The reaction O-[C3H9Si]* + HfCl4 → O-HfCl3* + [C3H9Si]Cl at a full inhibitor layer of (dimethylamino)trimethylsilane (bound by SiMe3(NMe2) + H* → SiC3H9* + C2H7N; 3.4 per nm²) on amorphous TiO2 with 4.1 OH per nm² (1.46 nm² cell, gas at 10 Pa) was studied in transition-state theory on optB88-vdW//r²SCAN+rVV10 (remark: not checked against measurements; from a constrained structure, not a true saddle; includes a rearrangement of the surface; one patch of a glass that a learned potential made; the top may be a constrained point on the way into the layer; with estimated vibrations), where its log10 of the net rate per site in s⁻¹, ignoring competing reactions (150 °C) equals -0.6, its log10 of the net rate per site in s⁻¹, ignoring competing reactions (250 °C) equals -0.6 and its log10 of the net rate per site in s⁻¹, ignoring competing reactions (350 °C) equals -0.6.
Within LAK on r²SCAN geometries, an O atom (neighbours Ga at 1.93 Å (which has 5 O), Ga at 1.93 Å (4 O), Ga at 2.00 Å (5 O); 2.69 Å from the defect) at an O vacancy holding one H (charge +1; as H on metal; the missing O was bonded to 3 Ga; nearest metals Ga at 1.8 Å, Ga at 2.2 Å, Ga at 2.4 Å, Ga at 3.3 Å and Ga at 3.5 Å) in amorphous Ga-Zn oxide (Ga:Zn = 5:1) (remark: such values missed their lab check; a learned potential made the glass) is found to have a quadrupole coupling C_Q of ¹⁷O of 4.90 MHz and a field-gradient asymmetry η of 0.31.
Within CCSD(T)//ωB97X-D3(BJ), the gas-phase dissociative ionization e⁻ + B(CO) → B + CO⁺ + 2 e⁻ (remark: not checked against measurements) is found to have a thermochemical threshold energy at 0 K of 14.74 eV.
Within transition-state theory on PBE0-D3(BJ), the gas-phase reaction BiH2(SH) → BiH + H2S (remark: not checked against measurements; the products need a change of spin) is found to have a log10 of the high-pressure rate constant in s⁻¹ (200 °C) of 0.3, a log10 of the high-pressure rate constant in s⁻¹ (300 °C) of 2.6 and a log10 of the high-pressure rate constant in s⁻¹ (400 °C) of 4.2.
Within LAK on r²SCAN geometries, a Ga atom (bonded to 4 O; 3.05 Å from the defect) at interstitial H (charge +1; as a hydroxyl; nearest metals In at 2.6 Å, In at 2.6 Å, Zn at 2.8 Å, Ga at 3.0 Å and Ga at 3.0 Å) in amorphous InGaZnO4 of low density (5.53 g/cm³) (remark: such values missed their lab check; a learned potential made the glass) is found to have a quadrupole coupling C_Q of ⁷¹Ga of -10.7 MHz.
Within r2SCAN, C bound to the Ti vacancy in TiAl3 [I4/mmm] (C next to 4 Al and 1 Ti, including the vacancy's formation, C taken from diamond, removed Ti referred to the pure element) (remark: not checked against measurements; a site further from the vacancy may bind it more) is found to have a solution energy (without zero-point energy) of 3.45 eV.
Within RPBE//r²SCAN+rVV10, the reaction O-HfCl3* + MeNH2 → O-HfCl2(NHMe)* + HCl (co-reactant's ligand exchange; following O-H* + HfCl4 → O-HfCl3* + HCl; the grafted Hf is bonded to one O and one OH of the surface) on α-cristobalite SiO2(101) terminated by 4.9 non-geminal single silanol groups per nm² (1.63 nm² cell) (remark: r2SCAN+rVV10 missed its lab check on barriers; a lower path may exist; the saddle may be that of another motion) is found to have an activation barrier (from the adsorbed state) of 1.60 eV, a transition-state energy (relative to the separated reactants) of 0.90 eV, a reverse barrier (from the adsorbed products) of 0.03 eV and an overall barrier (largest rise from any state to a later one, desorption included) of 1.60 eV.
Within optB88-vdW//r²SCAN+rVV10, the reaction imidazole → N2C3H3* + H* (by N-H scission) on bare W(110) (1.13 nm² cell) (remark: not checked against measurements) is found to have a reaction energy (from the separated reactants to the adsorbed products, with the surface annealed) of -2.53 eV.
Within vdW-DF2, NH3 adsorbed on bare Cu(111) (coverage 1.14 per nm², intact) is found to have a shortest bond from adsorbate N to surface Cu of 2.21 Å.
Within RPBE, 6-atom Ta cluster on the Ir(111) surface (lowest form found, unreacted with the surface) (remark: the same calculation in r2SCAN+rVV10 missed its lab check; a larger cell may hold a lower, longer shape; rests on an intact structure that is metastable against reacting with the surface) is found to have an energy to split into adsorbed clusters of 4 and 2 atoms of 0.33 eV.
The reaction O-H* + MoCp2H2 → O-MoH2(C5H5)* + CpH (MoCp2H2 = bis(cyclopentadienyl)dihydridomolybdenum) at a full inhibitor layer of bis(dimethylamino)dimethylsilane (bound by SiMe2(NMe2)2 + H* → SiC4H12N* + C2H7N; 1.8 per nm²) on a-Al2O3 (7.2 OH/nm²) (1.11 nm² cell, gas at 10 Pa) was studied in transition-state theory on optB88-vdW//r²SCAN+rVV10 (remark: not checked against measurements; one patch of a glass that a learned potential made; the slab has a lower form; with estimated vibrations), where its Arrhenius activation energy of the reaction from the adsorbed state (250 °C) equals 2.34 eV, its log10 of the rate constant of the reaction from the adsorbed state in s⁻¹ (250 °C) equals -10.3, its log10 of the reverse rate constant in s⁻¹ (250 °C) equals 5.1 and its log10 of the reaction probability per collision (250 °C) equals -20.9.
a single gas-phase pair of neutral N and Kr atoms (lowest electronic state found, relative to the separate atoms) was studied in scalar-relativistic PBE0 (remark: not checked against measurements), where its interaction energy (1.5 Å apart) equals 4.999 eV, its interaction energy (1.6 Å apart) equals 3.752 eV, its interaction energy (1.8 Å apart) equals 2.649 eV, its interaction energy (2 Å apart) equals 1.959 eV, its interaction energy (2.2 Å apart) equals 1.040 eV and its interaction energy (2.4 Å apart) equals 0.533 eV.
HfCl4 on unpassivated, bare Re(0001) (coverage 0.95 per nm², intact) was studied in vdW-DF2 (remark: the same calculation in r2SCAN+rVV10 missed its lab check), where its adsorption energy (negative if bound) equals -0.92 eV.
Within CCSD(T)//ωB97X-D3(BJ), the gas-phase dissociative electron attachment e⁻ + Co(OAc) → Co + OAc⁻ (remark: not checked against measurements; spin-contaminated) is found to have a thermochemical threshold energy at 0 K of 0.78 eV.
Within PBEsol, Co [P63/mmc] (in compression along [0001], other stresses relaxed) is found to have a lowest phonon frequency (over a small supercell's wavevectors without the translations, negative if imaginary, at 14% compressive strain) of 2.37 THz.
The reaction Zn(NMe2)2* → Zn vacancy + Zn(NMe2)2(g) at a top Zn atom (originally bonded to 4 F and 1 O) on fluorinated wurtzite ZnO(10-10), with 11.9 F per nm² (1.34 nm² cell) was studied in RPBE//r²SCAN+rVV10 (remark: not checked against measurements; the last uptake includes an O atom's return to its site; the surface is metastable, as it has a lower form), where its desorption energy of the etch product equals 1.49 eV.
gaseous TiH (name: titanium monohydride) was studied in ωB97M-V without VV10//ωB97X-D3(BJ) (remark: not checked against measurements), where its mean static electronic polarizability equals 15.3 Å³.
Cu diffusing by the vacancy mechanism in RuAl [Pm-3m] (on Al's site, paired with a vacancy of Al) was studied in r2SCAN (remark: not checked against measurements; a structure wasn't relaxed in its final electronic state; an upper bound; activation energies built on it missed their lab check), where its migration barrier (in all three dimensions) equals 3.38 eV and its top of the highest hop in which the guest moves (above the lowest guest-vacancy pair) equals 1.18 eV.
Within harmonic transition-state theory on r²SCAN+rVV10//rev-vdW-DF2, I loss from SiBrI2* to give SiBrI* and I* on Si-terminated C49-TiSi2(021) (a axis shortest, b axis longest) (remark: the same calculation in rev-vdW-DF2 missed its lab check on barriers; the surface itself rearranges; an adsorbate has partly split; further bonds break past the saddle) is found to have a log10 of the forward rate constant in s⁻¹ (200 °C) of 11.0, a log10 of the forward rate constant in s⁻¹ (300 °C) of 11.3 and a log10 of the forward rate constant in s⁻¹ (400 °C) of 11.4.
Within optB88-vdW//r²SCAN+rVV10, the reaction [C4H7O]* + Ru(PhEt)(Et-chd) → [C4H7O]Ru(PhEt)* + Et-chd (Ru(PhEt)(Et-chd) = (1-ethyl-1,4-cyclohexadiene)(ethylbenzene)ruthenium) at a full inhibitor layer of butanal (bound by butanal → C4H7O* + ½ H2; 3.8 per nm²), less one molecule per cell, on bare Ru(0001) (1.57 nm² cell) (remark: not checked against measurements; a spectator ligand has slipped on or left its metal) is found to have a reaction energy (from the separated reactants to the separated products) of -0.28 eV.
Within r²SCAN+rVV10, Hf(OiPr)4 adsorbed on amorphous Si3N4 with 4.3 NH2 and 4.3 NH per nm² (coverage 0.43 per nm², intact) (remark: partly dissociated, with a bond stretched by over 18%; one small patch, and a learned potential made the glass; the surface is metastable, as it has a lower form; a bond of the surface opens) is found to have a net Bader charge on the adsorbate of -0.09 e and a vacuum level shift on adsorption of -0.24 eV.
The reaction Si-H* + HfI4 → Si-HfI3* + HI (ligand exchange on a hydrogen-ended surface) on H-passivated Si(100)-(2×1), each dimer atom bonded to one H (1.18 nm² cell) was studied in RPBE//r²SCAN+rVV10 (remark: not checked against measurements), where its activation barrier (from the adsorbed state) equals 2.17 eV, its transition-state energy (relative to the separated reactants) equals 2.54 eV, its reverse barrier (from the adsorbed products) equals 0.26 eV and its overall barrier (largest rise from any state to a later one, desorption included) equals 2.54 eV.
The reaction [C4H9S]* + MoCl5 → Cl* + [C4H9S]MoCl4 at a full inhibitor layer of butanethiol (bound by BuSH + OH* → C4H9S* + H2O; 5.7 per nm²), less one molecule per cell, on wurtzite CoO(0001) with 5.7 bridging OH per nm² (a model of cobalt's native oxide) (1.40 nm² cell, gas at 10 Pa) was studied in transition-state theory on rev-vdW-DF2//r²SCAN+rVV10 (remark: not checked against measurements; from a constrained structure, not a true saddle; in the adsorbed product the ligand only bridges to the surface; its electronic state is in doubt; other bonds change too; the top may be a constrained point on the way into the layer; this method nearly closes the oxide's gap; with estimated vibrations), where its log10 of the reverse rate constant in s⁻¹ (400 °C) equals 2.0.
Ni substituting for Ga (Ni_Ga) in corundum-type Ga2O3 was studied in HSE06, where its distance from the Ni atom to its nearest neighbour, O (charge +3) equals 1.80 Å, its displacement of the Ni atom from the lattice site (charge +3) equals 0.30 Å, its distance from the Ni atom to its nearest neighbour, O (charge +2) equals 1.84 Å, its displacement of the Ni atom from the lattice site (charge +2) equals 0.23 Å, its distance from the Ni atom to its nearest neighbour, O (charge +1) equals 1.89 Å and its displacement of the Ni atom from the lattice site (charge +1) equals 0.17 Å.